First-principles data

Formula & Symmetry & Case & Theory & Remark & Result \\
\hline
Ba4SbTe2Cl & I4/mmm & - & SG4 & - & formation energy -1.6 eV per atom \\
SnMn4Se8 & R-3m & spins ferromagnetic & r²SCAN & - & lattice constant a 7.356 Å; lattice constant c 20.02 Å; density 5.153 g/cm³; mean distance to the nearest neighbour 2.564 Å \\
GaFe2U2 & P4/mbm & - & GGA-PBEsol & without LO-TO splitting & highest zone-center phonon 205 cm⁻¹ \\
Au2SrBa3O & P1 & - & MACE-MPA-0 (machine-learned potential) & - & volume 34 Å³ per atom \\